Simulation summary

formula	case	theory	remark	In 3d chemical shift in binding energy, referenced to the average of all In sites in the defect-free film [eV]
amorphous InGaZnO4 (cooled at 3 K/ps)	In atom (with a share of the trapped electrons; neighbours O at 2.11, 2.26, 2.28 and 2.52 Å; nearest metal Ga at 2.64 Å; 2.87 Å from the defect) at interstitial H (charge -1; as a hydroxyl; nearest metals Ga at 2.4 Å, Ga at 2.4 Å, In at 2.6 Å, In at 2.7 Å and In at 2.9 Å)	r2SCAN ΔSCF	not checked against measurements; a learned potential made the glass; metals trap two of the electrons, and in HSE06 such forms are almost never as stable as charge +1; without the cell's charged background, about 0.2 eV higher per unit of positive charge	-0.33